DFT results

Formula, System, Theory, Remark, Bond distance of the new Ge-Si bond in the product state [Å], Bond distance of the new H-Si bond in the product state [Å]
clean Si(001)-(2×1) surface with rebonded SB step edges, "reaction GeH4(g) → GeH3* + H* (dissociative adsorption) at two neighbouring rebonded atoms at a step's foot (bare Si and bare Si), in-plane supercell area 4.73 nm²", r2SCAN+rVV10, "a structure isn't fully relaxed; the steps were kept buckled, though a level form with spins is lower in some methods", 2.37, 1.49